Calculated properties

Task: estimate the r²SCAN result for I bound to the C vacancy in titanium carbide (space group Fm-3m, #225) (remark: not checked against measurements; the small cell strains the interstitial, raising its energy; the small cell strains the trapped impurity, raising its energy).
Answer: log10 of the vacancy concentration per host atom required to trap 50% of the I at 100 °C -52.9, log10 of the vacancy concentration per host atom required to trap 50% of the I at 400 °C -28.8 and log10 of the vacancy concentration per host atom required to trap 50% of the I at 800 °C -17.7

Q: What does r²SCAN give for I bound to the Al vacancy in TiAlN2 (space group I41/amd, #141) (remark: not checked against measurements; the small cell strains the interstitial, raising its energy; the lone vacancy reconstructs, with one Ti atom moved from its own site to a site of Al)?
A: The log10 of the vacancy concentration per host atom required to trap 50% of the I at 100 °C is -54.2, the log10 of the vacancy concentration per host atom required to trap 50% of the I at 400 °C is -30.0 and the log10 of the vacancy concentration per host atom required to trap 50% of the I at 800 °C is -18.8.

Task: estimate the r²SCAN+rVV10 on rescaled r²SCAN geometries result for I trapped at a vacancy of Ru in RuSi (space group Pm-3m) (remark: not checked against measurements; the small cell strains the interstitial, raising its energy).
Answer: log10 of the vacancy concentration per host atom required to trap 50% of the I at 100 °C -67.3, log10 of the vacancy concentration per host atom required to trap 50% of the I at 400 °C -37.0 and log10 of the vacancy concentration per host atom required to trap 50% of the I at 800 °C -22.9

Task: estimate the r²SCAN+rVV10 on rescaled r²SCAN geometries result for I bound to the Rh vacancy in rhodium aluminide (space group Pm-3m, #221) (remark: not checked against measurements; the small cell strains the interstitial, raising its energy).
Answer: log10 of the vacancy concentration per host atom required to trap 50% of the I at 100 °C -89.3, log10 of the vacancy concentration per host atom required to trap 50% of the I at 400 °C -49.4 and log10 of the vacancy concentration per host atom required to trap 50% of the I at 800 °C -30.9